When the (100) surface of Co3Pt (space group I4/mmm) (3.6 Å film) is calculated with GGA-PBEsol, the density of states N(E) averaged over approximately EF ± 0.2 eV is 1.194 states/eV per atom, the degree of spin polarisation around EF is -70.10 % and the maximum site-projected spin moment is 1.935 Bohr magnetons.

When In2Ag4BiSb (space group Amm2) is calculated with PET-OMAD-S (machine-learned potential), the arithmetic mean of the Voigt and Reuss shear moduli is 14.60 GPa, the Young's modulus E in the Hill approximation is 40.86 GPa, the maximum phonon frequency at Γ (simulation cell) is 147.8 cm⁻¹, the VRH Poisson's ratio is 0.399, the longitudinal wave speed cL in a polycrystal is 3.011 km s⁻¹ and the isotropic aggregate VS is 1.234 km s⁻¹.

When a Hf_Nb center (next to 12 Co, 1 Nb and 3 W) in TaNb2WCo8 (space group P3m1) (1 of 6 replaced) is calculated with BEEF-vdW, the density of states N(E) averaged over approximately EF ± 0.4 eV is 1.502 states/eV per atom.

We ran GGA-PBEsol on a Nb_Ti center in TiCoSi (space group P-62m) (1 of 9 replaced) and found that its energy of substitution is 0.48 eV.

When a Cd_Ag center in ScPd9Ag2 (space group P4/mmm) (1 of 8 replaced) is calculated with GGA-PBEsol, the density of states N(E) averaged over approximately EF ± 0.4 eV is 0.843 states/eV per atom.

When a Zn_Al center (site 1 of 2) in HfZrPd2Cu2Al2 (space group P-4m2) (1 of 8 replaced) is calculated with HSE (remark: doubtful: it includes the strain energy of another functional's geometry), the energy of substitution is 0.86 eV.

We ran r²SCAN+rVV10 on the (11-20) facet of LaCu2InO4 (space group P-3m1) (t_film = 7.2 Å) and found that its theoretical direct band gap is 0.983 eV.

When Cu6InSn (space group P-6m2) is calculated with MACE-MPA-0 (machine-learned potential), the E_form is 0.01 eV atom⁻¹.

When Hf4NbMoC4N2 (space group C2) is calculated with HISS+SOC, the density of states N(E) averaged over approximately EF ± 0.4 eV is 0.220 states/eV per atom.

We ran GGA-PBEsol on a Se_Sb center (site 4 of 7) in InGa5AlSb7 (space group Cm) (1 of 21 replaced) and found that its theoretical E_gap (HOMO-LUMO) is 0.000 eV.

When an As_Te center (site 2 of 2) in Ga8Te2Se5S (space group P1) (1 of 4 replaced) is calculated with PET-OMat-S (machine-learned potential) (remark: doubtful: it includes the strain energy of another functional's geometry), the energy of substitution is 0.71 eV.

When the (001) surface of V7Mo2 (space group C2/m) (8.5 Å film) is calculated with r²SCAN, the work function Φ is 3.72 eV.